First-principles data

With r2SCAN+rVV10, we obtain for the reaction Ge2H6 → GeH2(GeH3)* + H* (opening one of the surface's Si-Si bonds) on H/Si(100)-(2×1) at one H per dimer atom (A = 1.18 nm² per cell) a d$_{TS}$(Ge–Si) of the bond formed in the reaction of 2.77 angstrom, a d$_{TS}$(H–Si) of the bond formed in the reaction of 2.22 angstrom, a Ge–H separation at the saddle point for the bond that breaks of 1.85 angstrom, a Si-Si separation in the transition state, bond broken in the reaction of 3.09 angstrom, a lower bound on the imaginary frequency of the transition state of 908 cm-1 and a zero-point energy correction to the transition-state energy relative to the separated reactants of -0.05 eV.
Calculations on the reaction Ge2H6(g) → GeH3* + GeH3* (dissociative adsorption; GeH3 goes to the Si atom and GeH3 to the Sb atom) at the two atoms of one dimer (bare Si and bare Sb) on 2×1-reconstructed Si(001), otherwise H-terminated (A = 2.36 nm² per surface cell) with r2SCAN+rVV10 (remark: other bonds change too; the surface rearranged as it relaxed) yield a d(Ge–Si) at the TS (bond formed) of 2.56 angstrom, a d(Ge–Sb) at the TS (bond formed) of 3.92 angstrom, a transition-state interatomic distance of the Ge–Ge bond broken in the reaction of 2.55 angstrom and a lower bound on the imaginary frequency of the transition state of 65 cm-1.
Calculations on the reaction GeH4(g) → GeH3* + H* (dissociative adsorption) at the two atoms of one dimer (bare Si and bare Si) on clean (2×1)-reconstructed Si$_{0.25}$Ge$_{0.75}$(001) (A = 2.51 nm² per surface cell) with r2SCAN+rVV10 (remark: one random arrangement of the alloy) yield a d(Ge–Si) at the TS (bond formed) of 2.96 angstrom, a d(H–Si) at the TS (bond formed) of 1.61 angstrom, a R(Ge-H) in the transition-state geometry, bond broken of 1.80 angstrom and a lower bound on the imaginary frequency of the transition state of 223 cm-1.
With r2SCAN+rVV10, we obtain for the reaction Ge2H6(g) → GeH3* + GeH3* (dissociative adsorption; GeH3 goes to the Si atom and GeH3 to the C atom) at the two atoms of one dimer (bare Si and bare C) on 2×1-reconstructed Si(001), otherwise H-terminated (A = 2.36 nm² per surface cell) a d(Ge–Si) at the TS (bond formed) of 3.02 angstrom, a d(Ge–C) at the TS (bond formed) of 2.33 angstrom, a transition-state interatomic distance of the Ge–Ge bond broken in the reaction of 2.59 angstrom and a lower bound on the imaginary frequency of the transition state of 248 cm-1.
Calculations on the reaction Ge2H6(g) → GeH3* + GeH3* (dissociative adsorption) at the two atoms of one dimer (bare Si and bare Si) on otherwise H-covered Si(001)-2×1, with one P atom just under the site (2.36 nm² cell) with r2SCAN+rVV10 yield a distance between Ge and Si at the transition state, the shorter of two bonds the reaction forms of 2.60 angstrom, a TS bond distance Ge-Si, longer of the two bonds formed in the reaction of 3.79 angstrom, a transition-state interatomic distance of the Ge–Ge bond broken in the reaction of 2.56 angstrom and a lower bound on the imaginary frequency of the transition state of 109 cm-1.